Task: estimate the r²SCAN shifted to the HSE06 gap result for Ge2Ta2O7 [Cmc2_1, #36].
Answer: refractive index at 589 nm for light polarized along a 2.31, refractive index n along [010] at λ = 589 nm 2.35 and n_c(589 nm) 2.32

Q: What does r²SCAN shifted to the HSE06 gap give for SrRuO3 [Cmcm, #63]?
A: The refractive index at 589 nm for light polarized along a is 3.00, the refractive index n along [010] at λ = 589 nm is 2.35 and the n_c(589 nm) is 3.45.

Q: What does r²SCAN+rVV10 shifted to the HSE06 gap give for TlHg3Cl7 [C2/m]?
A: The index of refraction at 589 nm along a principal axis tilted 40° from a is 1.94, the refractive index n along [010] at λ = 589 nm is 2.02 and the refractive index (589 nm, 32° from c) is 2.24.

Q: What does r²SCAN+rVV10 shifted to the HSE06 gap give for Tl2HfI4Cl2 [C2/m, #12]?
A: The index of refraction at 589 nm along a principal axis tilted 30° from a is 2.35, the refractive index n along [010] at λ = 589 nm is 2.44 and the refractive index (589 nm, 10° from c) is 2.46.

Q: What does r²SCAN+rVV10 shifted to the HSE06 gap give for C24H22Cl2CoN6O2 [P-1, #2]?
A: The index of refraction at 589 nm along a principal axis tilted 29° from a is 1.66, the refractive index for 589 nm light polarised at an angle of 22° to the b-axis is 1.71 and the refractive index (589 nm, 32° from c) is 1.84.

Task: estimate the r²SCAN shifted to the HSE06 gap result for Hf2TiO6 [P4_2/mnm, #136].
Answer: n(E ⊥ c) at 589 nm 2.16 and n_c(589 nm) 2.28

Task: estimate the r²SCAN shifted to the HSE06 gap result for CaYCuTe2S [Cmcm, #63].
Answer: refractive index at 589 nm for light polarized along a 3.41, refractive index n along [010] at λ = 589 nm 3.47 and n_c(589 nm) 3.19

Q: What does r²SCAN shifted to the HSE06 gap give for RbKGa3 [I4/mmm, #139]?
A: The n(E ⊥ c) at 589 nm is 5.54 and the n_c(589 nm) is 4.17.